First-principles data

crystal, symmetry, theory, 365 nm k value of the film, "n (film, λ = 365 nm)"
MoNbTaSi6, C222, "r2SCAN, with independent particles", 2.48, 4.03
Ti2C, R-3m, "r2SCAN, with independent particles", 2.07, 2.89
B1 TiC, -, "r2SCAN, with independent particles", 2.48, 2.83
WTaN, P4/nmm, "r2SCAN, with independent particles", 2.10, 3.08
GaNi4Zr4Ge2As, I-42m, "r2SCAN with the gap of HSE06, with independent particles", 2.92, 4.06
MgSc4O, C2/c, "r2SCAN, with independent particles", 1.98, 1.72
Ag2Mg5Sb4, I-42m, "r2SCAN with the gap of HSE06, with independent particles", 2.38, 4.30
Re3B, Cmcm, "r2SCAN, with independent particles", 2.99, 3.34
BiGa2Sb2, Cmc2_1, "r2SCAN with the gap of HSE06, with independent particles", 2.35, 3.61
GaIn4Ru20Sc15, I4/m, "r2SCAN, with independent particles", 2.54, 3.51
Mg2B, P-3m1, "r2SCAN, with independent particles", 2.74, 0.49
Sn2Ag3Ge3P6, I-43m, "r2SCAN with the gap of HSE06, with independent particles", 2.67, 3.81
RuTcSc2, Fm-3m, "r2SCAN, with independent particles", 2.42, 3.19
La2BaO2, I4/mmm, "r2SCAN, with independent particles", 0.72, 1.32
ThB12, Fm-3m, "r2SCAN, with independent particles", 1.77, 2.53
Bi3Ga3InAs, R3m, "r2SCAN, with independent particles", 2.63, 3.77
ErScZr2Ru4, P4/mmm, "r2SCAN, with independent particles", 2.48, 3.74
Ti3HfP4, P3m1, "r2SCAN, with independent particles", 2.29, 2.78
Ca4GeSi, Cmmm, "r2SCAN, with independent particles", 1.72, 1.48
In2Y2Te3Se, R3m, "r2SCAN with the gap of HSE06, with independent particles", 1.90, 4.18
Sn4Pd5Hf4, P-43m, "r2SCAN, with independent particles", 2.58, 3.13
stibiocolumbite (NbSbO4), -, "r2SCAN with the gap of HSE06, with independent particles", 0.00, 2.60
Pd3Ni5O12, R3, "r2SCAN+U with the gap of HSE06, with independent particles", 1.49, 3.77
Ir4NiW5, Pmma, "r2SCAN, with independent particles", 3.37, 3.97
Ni2CoHf2MgSb2As, P3m1, "r2SCAN with the gap of HSE06, with independent particles", 2.14, 3.94
ThSm3P4, Cmmm, "r2SCAN, with independent particles", 1.60, 2.97
InGaSb2, I-42d, "r2SCAN+rVV10 with the gap of HSE06, with independent particles", 1.88, 3.94
Al4MoW3B4, Amm2, "r2SCAN, with independent particles", 2.45, 4.04
Pr4W8Si8C3, P4/mmm, "r2SCAN, with independent particles", 2.44, 3.28
Sc2Ti3O9, Cmc21, "r2SCAN with the gap of HSE06, with independent particles", 0.00, 2.34
Ir5V2Ta3Ge5, I-4m2, "r2SCAN with the gap of HSE06, with independent particles", 2.36, 3.93
IrTaSi, F-43m, "r2SCAN+rVV10 with the gap of HSE06, with independent particles", 2.02, 5.02